formula & symmetry & system & method & remark & result \\
\hline
AlN (aluminum nitride) & - & defect pair of an aluminum monovacancy and aluminum-site silicon ($\mathrm{V_{Al}}$–$\mathrm{Si_{Al}}$), charge -1, spin 1/2, about C1 symmetry, nucleus: N with 3 Al at 1.87 to 1.88 Å, with the most spin & r2SCAN on HSE06 geometries & in a test radical the isotropic part was over 25% off the all-electron value & ¹⁴N Fermi contact hyperfine constant 50.0 MHz; axial part b of the ¹⁴N hyperfine interaction (A∥ = a$_{iso}$ + 2b) 35.4 MHz \\
BN & F-43m & C on N's site next to a vacancy of N, charge +1, spin 1/2, about Cs symmetry, nucleus: N with 4 B at 1.56 to 1.57 Å, 6.64 Å from the atom with the most spin & HSE06 & - & ¹⁴N Fermi contact hyperfine constant 1.93 MHz; axial part b of the ¹⁴N hyperfine interaction (A∥ = a$_{iso}$ + 2b) 0.31 MHz; e²Qq/h (¹⁴N) -0.07 MHz; Voronoi atomic spin population ρ 0.005 electrons; s-orbital spin population in the atom's PAW sphere 0.001 electrons; site-projected net spin of p character (PAW sphere) 0.003 electrons \\
GaN (gallium(III) nitride) & - & gallium-site gold ($\mathrm{Au_{Ga}}$), charge +1, spin 3/2, about C3v symmetry, nucleus: N with 4 Ga at 1.94 to 1.95 Å, 4.92 Å from the atom with the most spin, mean of 3 alike & HSE06 & - & ¹⁴N Fermi contact hyperfine constant 0.87 MHz; axial part b of the ¹⁴N hyperfine interaction (A∥ = a$_{iso}$ + 2b) 0.47 MHz; e²Qq/h (¹⁴N) 0.17 MHz; asymmetry of the EFG tensor 0.29; Voronoi atomic spin population ρ 0.024 electrons; s-orbital spin population in the atom's PAW sphere 0.001 electrons \\